tetragonal SrS$_{2}$(001) grown on tetragonal Ca$_{4}$As$_{2}$O(001) by r2SCAN+rVV10 => ideal work of separation 1.02 J/m^2, shortest interfacial contact distance 2.36 angstrom, interface dipole barrier 1.27 eV